Simulation summary

We ran DFT-r2SCAN on U$_{9}$B$_{2}$N$_{9}$ in Cmmm and found that its formation energy is -1.42 eV/atom. We ran DFT-r2SCAN on GdPdAs in R3m and found that its formation energy is -1.21 eV/atom. When Mg$_{2}$NbNi$_{3}$As$_{3}$ in P3m1 is calculated with DFT-r2SCAN, the formation energy is -0.49 eV/atom. We ran r²SCAN+U on Li$_{2}$CoTeO$_{6}$ in P1 and found that its formation energy is -1.51 eV/atom. We ran DFT-r2SCAN on U$_{10}$Si$_{9}$ in C2/m and found that its formation energy is -0.34 eV/atom. We ran r²SCAN+U on Sr$_{4}$Mn$_{3}$O$_{9}$ in P$\bar{6}$ and found that its formation energy is -2.59 eV/atom. We ran DFT-r2SCAN on LiBaAsP6 in P21/m and found that its formation energy is -0.52 eV/atom. When SnTa2O5Cl2 in I4/mmm is calculated with r²SCAN+rVV10, the formation energy is -2.38 eV/atom. When Ca$_{3}$Pu$_{2}$As$_{3}$ in P6$_{3}$/mcm is calculated with DFT-PBE, the formation energy is -0.95 eV/atom. We ran r²SCAN+rVV10 on CsZrCl$_{3}$ in P6$_{3}$/mmc and found that its formation energy is -2.06 eV/atom. We ran DFT-PBE on MnIrAl in I$\bar{4}$m2 and found that its formation energy is -0.27 eV/atom. When BaNi2(AsO4)2 in R-3 is calculated with DFT-r2SCAN, the formation energy is -1.75 eV/atom.